## HgBrI (space group P-4m2)
RPBE+D3 results
orientationally averaged effective hole mass (harmonic average): 0.563 m_0

## CsRbCl₈ (space group Pc), (100)-plane biaxial strain: -1.5%
HSE06@PBE results
calculated band gap: 3.84 eV